DFT results

According to r2SCAN+rVV10, Cr$_3$RhTe$_8$ [R$\bar{3}$m] has a saturation magnetization of 0.29 T and a spin polarization at E$_F$ of 19 %. At the r2SCAN meta-GGA level, EuZnB$_5$O$_{10}$ [P2$_1$/c] shows a saturation magnetization of 0.45 T. At the r2SCAN meta-GGA level, Rb3Pa2H2O5 [I4/mmm] shows a saturation magnetization of 0.050 T and a spin polarization at E$_F$ of 100 %. According to r2SCAN meta-GGA, ScCoCuSi2 [I-4m2] has a saturation magnetization of 0.22 T and a spin polarization at E$_F$ of 0.0 %. At the r2SCAN+U level, Cu$_2$Mn$_2$O$_7$ [Fdd2] shows a saturation magnetization of 0.18 T. According to r2SCAN meta-GGA, RbCa(CO$_3$)$_2$ [C2/c] has a saturation magnetization of 0.081 T and a spin polarization at E$_F$ of -100 %. At the r2SCAN meta-GGA level, Yb$_2$RhRuO$_6$ [C2/m] shows a saturation magnetization of 0.30 T and a spin polarization at E$_F$ of -100 %. At the r2SCAN+U level, RbMnScF6 [P312] shows a saturation magnetization of 0.36 T. According to r2SCAN+U+rVV10, Cs$_3$WCl$_8$ [Cmc2$_1$] has a saturation magnetization of 0.030 T. According to r2SCAN meta-GGA, ScZrZnAl [P4mm] has a saturation magnetization of 0.012 T and a spin polarization at E$_F$ of 7 %. At the r2SCAN+rVV10 level, TlAg$_3$MnSe$_4$ [P$\bar{4}$3m] shows a saturation magnetization of 0.14 T and a spin polarization at E$_F$ of 98 %. According to r2SCAN+rVV10, RbLiNbCl$_6$ [P$\bar{3}$1c] has a saturation magnetization of 0.045 T.